Computed values

Calculations on the reaction Cu(P(CH3)3)(acac)* → Cu(P(CH3)3)* + acac* on Al-terminated θ-CuAl2(001) precovered with 10.9 Al per nm² (1.83 nm² cell, acac: acetylacetonate) with harmonic transition-state theory on optB88-vdW//rev-vdW-DF2 (remark: the same calculation in rev-vdW-DF2 missed its lab check on clean surfaces' barriers; the surface itself rearranges; an adsorbed state may be short-lived; it may split as it lands; the saddle has no imaginary mode on a rigid slab; an earlier saddle may be higher) yield a log10(k_f/s⁻¹) at 200 °C of 13.0, a log10(k_f/s⁻¹) at 300 °C of 12.9 and a log10(k_f/s⁻¹) at 400 °C of 12.8.

With HSE06 on r2SCAN geometries, we obtain for an In atom (neighbours O at 2.02, 2.10, 2.10 and 2.55 Å; H at 1.84 Å; nearest metal Ga at 2.99 Å; 1.84 Å from the defect) at an O vacancy holding one H (charge 0; as H on metal; the missing O was bonded to 2 In and 2 Ga; nearest metals Ga at 1.8 Å, In at 2.0 Å, In at 2.3 Å, Ga at 2.5 Å and Ga at 3.7 Å) in amorphous In-Ga oxide (In:Ga = 1:2) (remark: a learned potential made the glass; it may ionize in a larger cell; this form is never the stable one in HSE06) an integrated s spin density within the atom's PAW sphere of 0.009 electrons, a n_p↑ − n_p↓ within the atomic PAW sphere of 0.017 electrons and a net spin of d character in the atom's projector augmented-wave sphere of 0.004 electrons.

Calculations on an ordered monolayer of the phosphonic acid C18H39O3P (R-PO(OH)2 → RPO3H* + ½ H2, R = octadecyl) on pristine (111) facet of Rh (4.6 molecules per square nanometre, with 2 in the computational cell) with rev-vdW-DF2 (remark: this kind of calculation missed its lab check; such changes were mostly too negative) yield a work function difference (coated minus uncoated) of -1.52 eV.

With r2SCAN+rVV10 with HSE06 band edges + a hydrogenic model with r2SCAN's band mass, we obtain for Cu replacing Pb (Cu_Pb) in rock-salt lead sulphide (remark: spin-orbit coupling matters here, and is left out; less sure for a partly filled d or f shell; this method missed its lab check) a trap level E_t − E_v (0/-1) of 0.00 eV and a trap depth E_c − E_t (0/-1) of 0.80 eV.

With HSE06 hybrid DFT, we obtain for an O vacancy with added N near the interface of amorphous ZrO2 on amorphous SiO2 (0.3 Å into the amorphous ZrO2 from interface 1) (remark: one site in one model; a metastable level; this method missed its lab check) a thermodynamic charge-state transition energy (+1/0) measured from the valence band top of amorphous ZrO₂ of 1.84 eV and a thermodynamic charge-state transition energy (0/-1) measured from the valence band top of amorphous ZrO₂ of 1.69 eV.

Calculations on the gas-phase ion-pair formation e⁻ + SiCl(NMe2)3 → SiCl(NMe2)2⁻ + NMe2⁺ (rearranged) + e⁻ with B2GP-PLYP-D3(BJ)//ωB97X-D3(BJ) (remark: not checked against measurements) yield a thermodynamic energy threshold E_thr at 0 K of 8.38 eV.

With PW6B95-D3(BJ)//ωB97X-D3(BJ), we obtain for the product complex of the gas-phase ligand exchange Ti(CH3)Cl3 + Al(C2H5)3 → Ti(C2H5)Cl3 + Al(C2H5)2(CH3) (singlet) (remark: not checked against measurements) an enthalpy minus the summed enthalpies of the isolated reactants, all at 298 K of -53.7 kJ/mol.

Calculations on 2H-stacked WSe₂ (P63/mmc) in which tin substitutes for 4.17% of the tungsten atoms (impurity density 6.7×10²⁰ cm⁻³) (bulk layered crystal, periodic array of neutral dopants, at the undoped r2SCAN+rVV10 lattice, a competing form, site symmetry mm2) with r2SCAN+rVV10 (remark: not checked against measurements) yield an energy relative to the preferred form with site symmetry -6m2 of -0.020 eV, a mean bond distance between the tin atom and its first neighbours of 2.660 angstrom, a shortest Sn nearest-neighbor distance of 2.642 angstrom, a maximum Sn–ligand bond length of 2.697 angstrom, a Sn offset from the regular lattice position of 0.06 angstrom and a total moment μ_tot per dopant of 1.99 Bohr magnetons.

Calculations on the chlorine-terminated (100) surface of Si₀.₅Ge₀.₅ in the 2×1 reconstruction, each dimer atom singly capped, following adsorption of 13.1 oxygen atoms per square nanometer (A = 1.23 nm² per surface cell) with r2SCAN+rVV10 (remark: a rebuilt layer, which a real surface needn't reach; one random arrangement of the alloy) yield an average Bader charge on added O atoms coordinated to 2 Si of -1.68 e and a mean O-Si bond length for added O bonded to 2 Si of 1.621 angstrom.

With r2SCAN ΔSCF on r2SCAN+rVV10 geometries, we obtain for a Si atom (bonded to 2 C and 2 Cl, and to O of the surface) of intact adsorbed SiMe2Cl2 on amorphous HfO2 with 6.7 OH per nm² (coverage 0.84 per nm²) (remark: its lab check passed, but had no case like this; one small patch, and a learned potential made the glass; at best metastable, as a reacted form is lower; a bond of the surface opens) a Si 2p3/2 binding energy (referenced to the vacuum level of the adsorbate-free surface, calibrated to one measured line) of 106.37 eV.

With RPBE on rescaled r2SCAN geometries, we obtain for the Ru_Cu–Ti_Cu defect pair in copper (space group #225) (108-site supercell, pair separation 4.40 Å, lattice-site separation 4.37 Å, 2 common host neighbors) (remark: the same calculation in r2SCAN missed its lab check on indium's pairs in Cu and Ag; the interaction reaches far, so further shells and periodic images may matter) a binding energy E_b (positive values indicate an attractive interaction) of 0.098 eV.

With ωB97M-V//ωB97X-D3(BJ), we obtain for the gas-phase oxygen transfer Ir(EtCp)(CO) + N2O → IrO(EtCp)(CO) + N2 (remark: this method missed its lab check on activation energies; strong spin-orbit coupling is left out; a far lower saddle may exist) an enthalpy of the singlet transition state for step 1 of 2 relative to the separated reactants at 298 K of -28.8 kJ/mol.

With r2SCAN-D4/SMD//B3LYP-D4, we obtain for OH⁻ attack on Si(OSiH₃)₃–H (molecular model of native silicon oxide) in water with rupture of the Si–H bond (3 extra explicit H2O, [etchant] = 1 M, associative pathway) (remark: this method missed its lab check) a relative free energy ΔG of the adduct IM1 at 25 °C (separated reactants taken as zero) of 4.3 kJ/mol and a second-intermediate free energy referenced to the free reactants (bond broken, entering group bonded to the centre, 25 °C) of 7.0 kJ/mol.

Calculations on gaseous Cu(thd)2⁺ (cation of: bis(2,2,6,6-tetramethyl-3,5-heptanedionato)copper) with ωB97M-V//ωB97X-D3(BJ) (remark: a ground state's spin is unsure) yield a GS spin multiplicity of 3.

With r2SCAN+rVV10, we obtain for a Mn interstitial (Mnᵢ) in ZnMgSe₂ (space group #115) (ordered phase of the alloy) (remark: a lower state may be missing) a N_unpaired (q = +2) of 5, a N_unpaired (q = +1) of 4, a N_unpaired (q = 0) of 3, a m_loc(Mn), q = +2, PAW-sphere projection of 4.25 Bohr magnetons, a m_loc(Mn), q = +1, PAW-sphere projection of 3.87 Bohr magnetons and a m_loc(Mn), q = 0, PAW-sphere projection of 3.44 Bohr magnetons.

With harmonic transition-state theory on r2SCAN+rVV10//rev-vdW-DF2, we obtain for the reaction Co(Me-amd)2* → Co(CH3NC(CH3)NCH2)(Me-amd)* + H* on Co/Si-terminated CoSi2(110) (Me-amd: N,N'-dimethylacetamidinate) (remark: the same calculation in rev-vdW-DF2 missed its lab check on barriers; may be bound too weakly, as this method favours another spin) a log10(k_f/s⁻¹) at 200 °C of 4.4, a log10(k_f/s⁻¹) at 300 °C of 5.9, a log10(k_f/s⁻¹) at 400 °C of 7.0, a log10 of the backward rate constant in site⁻¹ s⁻¹ at 300 °C and unit coverages of 0.6 and a log10 of the fraction of gas-phase collisions with the surface that lead to reaction at 300 °C of 0.0.

Calculations on the vapor-phase ligand metathesis of SiF₄ with SiH₂Cl₂ giving SiHF₃ and SiHCl₂F with ωB97X-D3(BJ) yield a ΔS‡(298 K, 1 bar) relative to separated reactants on the singlet surface of -152.5 J/(mol K) and a zero-point energy of the singlet transition state relative to the separated reactants of 4.6 kJ/mol.

Calculations on Fe migration by the vacancy mechanism in Ni3Si (space group Pm-3m) (on Ni's site, paired with a vacancy of Ni, rich limits set by the pure elements or spontaneous vacancies, ignoring other compounds) with r2SCAN meta-GGA (remark: this method missed its lab check; an upper bound; diffusion in real samples may be far faster) yield a Q with thermal equilibrium vacancies (Ni-rich limit) of 2.65 eV and a Q with thermal equilibrium vacancies (Si-rich limit) of 2.07 eV.

With HSE06 hybrid DFT, we obtain for arsenic on the gallium site near the Al₂O₃/arsenic-terminated GaAs(001) interface (in GaAs, 5.2 Å off interface 2, lower face (001) of GaAs terminated by As against Al₂O₃, bonded to 4 As) (remark: one site in one model) a total spin magnetization in charge state 0 of 0.00 Bohr magnetons, a nearest-neighbour distance of the As atom (As–As), q = 0 of 2.573 angstrom and an IAO charge on the arsenic atom (q = 0) of 0.18 e.

Calculations on CH₃CH₂CH₂C on Ir(100) with rev-vdW-DF2 yield a nearest-neighbour C_ads–Ir_surf distance of 2.16 angstrom and a maximum C-C bond length within the adsorbate of 1.54 angstrom.

With HSE06 on r2SCAN geometries, we obtain for a Ga atom (bonded to 5 O; 3.87 Å from the defect) at interstitial H (charge +1; as a hydroxyl; nearest metals Ga at 2.4 Å, Ga at 2.5 Å, Ga at 2.9 Å, In at 3.0 Å and Ga at 3.1 Å) in amorphous In-Ga oxide (In:Ga = 1:5) (remark: such values missed their lab check; a learned potential made the glass; includes a lasting rearrangement of the glass) a C_Q(⁷¹Ga) of 10.2 MHz.

With transition-state theory with Eckart tunneling on PBE0-D3(BJ)//ωB97X-D3(BJ), we obtain for the vapor-phase ligand metathesis of Ti(CH₃)Cl₃ with SiCl₄ giving TiCl₄ and SiCl₃CH₃ (remark: not checked against measurements) a log₁₀ of the rate coefficient in cm³ molecule⁻¹ s⁻¹ at 100 °C in the high-pressure limit of -35.2, a log₁₀ of the rate coefficient in cm³ molecule⁻¹ s⁻¹ at 200 °C in the high-pressure limit of -31.1, a log₁₀ of the rate coefficient in cm³ molecule⁻¹ s⁻¹ at 300 °C in the high-pressure limit of -28.5 and a log₁₀ of the rate coefficient in cm³ molecule⁻¹ s⁻¹ at 400 °C in the high-pressure limit of -26.6.

Calculations on cleavage through a sheet of C on Si sites in the (001) plane of MoSi2 (space group I4/mmm) (C11b structure, 2.44 C per nm² or 1 per 4 primitive cells of the plane, neutral cell, cut between atomic planes 1.33 Å apart, with Si outermost on both sides) with r2SCAN+rVV10 on r2SCAN geometries (remark: not checked against measurements) yield a relaxed ΔW_sep per C atom (bulk-to-surface E_seg, negative if embrittling) of -2.31 eV, a relaxed (W_sep − W_sep,pure)/W_sep,pure of -16.5 % and a relaxed work of separation W_sep (both surfaces combined) of 4.57 J/m^2.

With rev-vdW-DF2, we obtain for TiI₄ on Al-terminated Al₃Ti(110) with 6.4 I atoms per nm² preadsorbed (lateral cell area: 1.4 nm²) (remark: the layer has a lower arrangement that the search missed) a titanium–iodine bond length in the adsorbate of 2.55 angstrom.